($\bar{1}$11) surface of monoclinic ZrO$_2$, bare at first, after ligand exchange of 1.5 O per nm² at a ratio of 2 F per O, 1.33 nm² cell
functional: r2SCAN+rVV10
remark: from a provisional projection
mean ICOHP of the intact back bonds to O before the modification (surface Zr bonded to 1 F of the added atoms): -3.96 eV
mean ICOHP of the intact back bonds to O after the modification (surface Zr bonded to 1 F of the added atoms): -4.05 eV

(Al + V)-doped rutile TiO$_2$ (8-f.u. cell, Ti sites substituted with 1 Al and 1 V), lowest arrangement found, stress-free, space group P1, the ideal rutile cell's axes a ≤ b
functional: PBEsol on r2SCAN+rVV10 geometries
remark: this method missed its lab check
optical permittivity along a: 6.53
optical permittivity along b: 6.63
optical permittivity along c: 7.67